LaZn3As3 (Pnma)
functional: r2SCAN
mean electron effective mass: 0.34 m_e

rhombohedral Na3Cr3TiS8 (R-3m, #166)
functional: r2SCAN
mean electron effective mass: 1.60 m_e

Cs3Pb2CdCl9 (P-3m1)
functional: r²SCAN+rVV10
mean electron effective mass: 0.37 m_e

monoclinic Li2UBr6 (C2/m, #12)
functional: r²SCAN+U
mean electron effective mass: 12.00 m_e

monoclinic K2TlUS4 (P2/m, #10)
functional: r²SCAN+rVV10
mean electron effective mass: 30.00 m_e

monoclinic C10H8Cl2N2O2 (Cc, #9)
functional: r²SCAN+rVV10
mean electron effective mass: 3.10 m_e

orthorhombic V2O3F (Amm2, #38)
functional: r²SCAN+U
mean electron effective mass: 1.70 m_e

triclinic C21H28N2O6 (P1, #1)
functional: r²SCAN+rVV10
mean electron effective mass: 39.00 m_e

orthorhombic Na2BaTi2Si4O14 (Ima2, #46)
functional: r2SCAN
mean electron effective mass: 18.00 m_e

hexagonal KZnSb (P-6m2, #187)
functional: r²SCAN+rVV10
mean electron effective mass: 0.47 m_e

orthorhombic TlZnScF6 (Imma, #74)
functional: r2SCAN
mean electron effective mass: 1.70 m_e

PdC10N2H8I2Cl2 (P-1)
functional: r²SCAN+rVV10
mean electron effective mass: 2.70 m_e